DFT results

r2SCAN+rVV10 run on indium-doped wurtzite GaN (16.7% of cation sites), (0001) film, -2% epitaxial strain, one Ga40In8N48 SQS supercell, single-domain state finished: clamped-ion piezoelectric constant e33 = -0.92 C/m², internal-strain part of the piezoelectric constant e33 = 1.59 C/m², clamped-ion elastic constant C33 = 469 GPa
r2SCAN+rVV10 run on lutetium-doped wurtzite Al0.75Sc0.25N (12.5% of cation sites), no applied stress, one SQS realization with cell contents Al30Sc12Lu6N48, uniformly poled (one domain) finished: clamped-ion piezoelectric constant e33 = -0.48 C/m², internal-strain part of the piezoelectric constant e33 = 3.13 C/m², clamped-ion elastic constant C33 = 355 GPa
r2SCAN+rVV10 run on polar orthorhombic (Pca21) HfO2 with Fe on 6.25% of the cation sites and compensating vacancies on 1.56% of the O sites, at zero stress, single quasirandom Hf30Fe2O63 supercell without domain walls, tensor axes: 1 long axis, 3 along P (P = 0 in fluorite) finished: clamped-ion piezoelectric constant e33 = 0.59 C/m², internal-strain part of the piezoelectric constant e33 = -2.20 C/m², clamped-ion elastic constant C33 = 448 GPa
r2SCAN+rVV10 run on AlN in the wurtzite structure, (0001) film, equibiaxial in-plane strain -3%, uniformly polarized single domain finished: clamped-ion piezoelectric constant e33 = -0.57 C/m², internal-strain part of the piezoelectric constant e33 = 1.60 C/m², clamped-ion elastic constant C33 = 543 GPa
r2SCAN+rVV10 run on polar orthorhombic (Pca21) HfO2 with Al on 6.25% of the cation sites, Si on 3.12% of the cation sites and compensating vacancies on 1.56% of the O sites, stress-free, one quasi-random Hf29Al2SiO63 cell, single domain, axis 1 the long one and 3 along the polarization as counted from fluorite finished: clamped-ion piezoelectric constant e33 = 0.49 C/m², internal-strain part of the piezoelectric constant e33 = -2.15 C/m², clamped-ion elastic constant C33 = 470 GPa
r2SCAN+rVV10 run on polar orthorhombic (Pca21) HfO2 with Mg on 3.12% of the cation sites and compensating vacancies on 1.56% of the O sites, coherently strained (001) film, +3% biaxial, disorder represented by one Hf31MgO63 quasirandom cell, single ferroelectric domain, 1-axis long, 3-axis parallel to the fluorite-referenced polarization finished: clamped-ion piezoelectric constant e33 = 0.50 C/m², internal-strain part of the piezoelectric constant e33 = -2.87 C/m², clamped-ion elastic constant C33 = 417 GPa
r2SCAN+rVV10 run on polar orthorhombic (Pca21) HfO2 with V on 6.25% of the cation sites and N on 3.12% of the anion sites, stress-free, one quasi-random Hf30V2O62N2 cell, single domain, axis 1 the long one and 3 along the polarization as counted from fluorite finished: clamped-ion piezoelectric constant e33 = 0.65 C/m², internal-strain part of the piezoelectric constant e33 = -2.36 C/m², clamped-ion elastic constant C33 = 454 GPa
r2SCAN+rVV10 run on wurtzite AlN with 8.33% Sr and 8.33% Si on the cation sublattice, no applied stress, one SQS realization with cell contents Al40Sr4Si4N48, uniformly poled (one domain) finished: clamped-ion piezoelectric constant e33 = -0.46 C/m², internal-strain part of the piezoelectric constant e33 = 1.71 C/m², clamped-ion elastic constant C33 = 444 GPa
r2SCAN+rVV10 run on cerium-doped Hf0.5Zr0.5O2 in the polar Pca2_1 phase, Ce on 6.25% of cation sites, coherently strained (001) film, +2% biaxial, disorder represented by one Hf15Zr15Ce2O64 quasirandom cell, single ferroelectric domain, 1-axis long, 3-axis parallel to the fluorite-referenced polarization finished: clamped-ion piezoelectric constant e33 = 0.60 C/m², internal-strain part of the piezoelectric constant e33 = -2.83 C/m², clamped-ion elastic constant C33 = 412 GPa
r2SCAN+rVV10 run on polar orthorhombic (Pca21) Hf0.5Zr0.5O2 with Sc on 6.25% of the cation sites, compensating vacancies on 1.56% of the O sites and uncompensated vacancies on 1.56% of the O sites, stress-free, one quasi-random Hf15Zr15Sc2O62 cell, single domain, axis 1 the long one and 3 along the polarization as counted from fluorite finished: clamped-ion piezoelectric constant e33 = 0.60 C/m², internal-strain part of the piezoelectric constant e33 = -2.11 C/m², clamped-ion elastic constant C33 = 429 GPa
r2SCAN+rVV10 run on polar orthorhombic (Pca21) Hf0.5Zr0.5O2 with Sr on 3.12% of the cation sites and compensating vacancies on 1.56% of the O sites, coherently strained (111) film, -3% biaxial, disorder represented by one Zr16Hf15SrO63 quasirandom cell, single ferroelectric domain, 1-axis long, 3-axis parallel to the fluorite-referenced polarization finished: clamped-ion piezoelectric constant e33 = 0.59 C/m², internal-strain part of the piezoelectric constant e33 = -3.20 C/m², clamped-ion elastic constant C33 = 459 GPa
r2SCAN+rVV10 run on polar orthorhombic (Pca21) ZrO2 with Al on 6.25% of the cation sites and compensating vacancies on 1.56% of the O sites, coherently strained (111) film, 0% biaxial, disorder represented by one Zr30Al2O63 quasirandom cell, single ferroelectric domain, 1-axis long, 3-axis parallel to the fluorite-referenced polarization (remark: functionals disagree widely) finished: clamped-ion piezoelectric constant e33 = 0.55 C/m², internal-strain part of the piezoelectric constant e33 = -2.07 C/m²
r2SCAN+rVV10 run on wurtzite AlN with 8.33% Zn and 8.33% Si on the cation sublattice, (0001) film, -1% epitaxial strain, one Al40Zn4Si4N48 SQS supercell, single-domain state finished: clamped-ion piezoelectric constant e33 = -0.53 C/m², internal-strain part of the piezoelectric constant e33 = 1.75 C/m², clamped-ion elastic constant C33 = 504 GPa
r2SCAN+rVV10 run on polar orthorhombic (Pca21) ZrO2, (101) film at +2% biaxial strain, single domain, axis 1 the long one and 3 along the polarization as counted from fluorite finished: clamped-ion piezoelectric constant e33 = 0.64 C/m², internal-strain part of the piezoelectric constant e33 = -2.35 C/m², clamped-ion elastic constant C33 = 413 GPa
r2SCAN+rVV10 run on polar orthorhombic (Pca21) Hf0.5Zr0.5O2 with Y on 6.25% of the cation sites and compensating vacancies on 1.56% of the O sites, at zero stress, single quasirandom Hf15Zr15Y2O63 supercell without domain walls, tensor axes: 1 long axis, 3 along P (P = 0 in fluorite) finished: clamped-ion piezoelectric constant e33 = 0.59 C/m², internal-strain part of the piezoelectric constant e33 = -2.02 C/m², clamped-ion elastic constant C33 = 429 GPa
r2SCAN+rVV10 run on polar orthorhombic (Pca21) ZrO2 with Cr on 18.8% of the cation sites and compensating vacancies on 4.69% of the O sites, at zero stress, single quasirandom Zr26Cr6O61 supercell without domain walls, tensor axes: 1 long axis, 3 along P (P = 0 in fluorite) (remark: the polar phase is strongly distorted) finished: clamped-ion piezoelectric constant e33 = 0.50 C/m², internal-strain part of the piezoelectric constant e33 = -2.21 C/m², clamped-ion elastic constant C33 = 422 GPa
r2SCAN+rVV10 run on wurtzite AlN with Lu on 25% of the cation sites, stress-free, one quasi-random Al36Lu12N48 cell, single domain finished: clamped-ion piezoelectric constant e33 = -0.48 C/m², internal-strain part of the piezoelectric constant e33 = 2.48 C/m², clamped-ion elastic constant C33 = 393 GPa
r2SCAN+rVV10 run on ZrO2 (polar orthorhombic, Pca2_1) co-doped with Al on 6.25% and Sc on 6.25% of cation sites, with charge-compensating vacancies on 3.12% of the O sublattice, at zero stress, single quasirandom Zr28Al2Sc2O62 supercell without domain walls, tensor axes: 1 long axis, 3 along P (P = 0 in fluorite) (remark: a more distorted form of the stress-free polar phase is lower) finished: clamped-ion piezoelectric constant e33 = 0.51 C/m², internal-strain part of the piezoelectric constant e33 = -2.59 C/m², clamped-ion elastic constant C33 = 429 GPa
r2SCAN+rVV10 run on polar Pca2₁ HfO2 with cation-site fractions of 12.5% La and 12.5% Ta, at zero stress, single quasirandom Hf24La4Ta4O64 supercell without domain walls, tensor axes: 1 long axis, 3 along P (P = 0 in fluorite) (remark: the polar phase is strongly distorted) finished: clamped-ion piezoelectric constant e33 = 0.45 C/m², internal-strain part of the piezoelectric constant e33 = -3.16 C/m², clamped-ion elastic constant C33 = 440 GPa
r2SCAN+rVV10 run on lanthanum-doped wurtzite AlN (16.7% of cation sites), (0001) film, +3% epitaxial strain, one Al40La8N48 SQS supercell, single-domain state finished: clamped-ion piezoelectric constant e33 = -0.49 C/m², internal-strain part of the piezoelectric constant e33 = 2.18 C/m², clamped-ion elastic constant C33 = 366 GPa
r2SCAN+rVV10 run on ZrO2:(La,F) in the polar Pca2₁ phase, 3.12% cation-site La and 1.56% anion-site F, at zero stress, single quasirandom Zr31LaO63F supercell without domain walls, tensor axes: 1 long axis, 3 along P (P = 0 in fluorite) finished: clamped-ion piezoelectric constant e33 = 0.64 C/m², internal-strain part of the piezoelectric constant e33 = -2.37 C/m², clamped-ion elastic constant C33 = 414 GPa
r2SCAN+rVV10 run on cerium-doped HfO2 in the polar Pca2_1 phase, Ce on 12.5% of cation sites, coherently strained (111) film, 0% biaxial, disorder represented by one Hf28Ce4O64 quasirandom cell, single ferroelectric domain, 1-axis long, 3-axis parallel to the fluorite-referenced polarization finished: clamped-ion piezoelectric constant e33 = 0.62 C/m², internal-strain part of the piezoelectric constant e33 = -2.13 C/m², clamped-ion elastic constant C33 = 435 GPa
r2SCAN+rVV10 run on polar Pca2₁ Hf0.5Zr0.5O2 with cation-site fractions of 12.5% Al and 6.25% W, at zero stress, single quasirandom Hf13Zr13Al4W2O64 supercell without domain walls, tensor axes: 1 long axis, 3 along P (P = 0 in fluorite) finished: clamped-ion piezoelectric constant e33 = 0.49 C/m², internal-strain part of the piezoelectric constant e33 = -2.71 C/m², clamped-ion elastic constant C33 = 454 GPa
r2SCAN+rVV10 run on polar o-phase (Pca21) Hf0.5Zr0.5O2 containing uncompensated O vacancies at a site concentration of 3.12%, coherently strained (111) film, 0% biaxial, disorder represented by one Hf16Zr16O62 quasirandom cell, single ferroelectric domain, 1-axis long, 3-axis parallel to the fluorite-referenced polarization finished: clamped-ion piezoelectric constant e33 = 0.65 C/m², internal-strain part of the piezoelectric constant e33 = -2.49 C/m², clamped-ion elastic constant C33 = 420 GPa